Simulation summary

We ran MACE-MPA-0 (machine-learned potential) on BaMnZnF6 (P312, #149) (remark: without LO-TO splitting) and found that its maximum zone-center phonon frequency (no LO-TO splitting) is 404 cm^-1.
We ran EAM (force field) on Ta2WMoCo8 (P3m1) (remark: without LO-TO splitting) and found that its maximum zone-center phonon frequency (no LO-TO splitting) is 411 cm^-1.
When Mn4Si7 (P-4c2) (+1.6% uniaxial strain along [001]) is calculated with r2SCAN (remark: without LO-TO splitting), the maximum zone-center phonon frequency (no LO-TO splitting) is 543 cm^-1.
When SbCl5 (P2_1/c, #14) (external pressure of 1 GPa) is calculated with r2SCAN+D3(BJ) (remark: without LO-TO splitting), the maximum zone-center phonon frequency (no LO-TO splitting) is 394 cm^-1.